Computed values

B1 CaSe
functional: optB88-vdW
electron effective mass: 0.40 electron masses

rock-salt HfC
functional: r2SCAN
density of states within about 0.4 eV of the Fermi level: 0.128 states/eV per atom
Drude plasma energy (mean over directions): 3.667 eV
resistivity times mean free path, ρλ (mean over directions): 28.03 10⁻¹⁶ Ω m²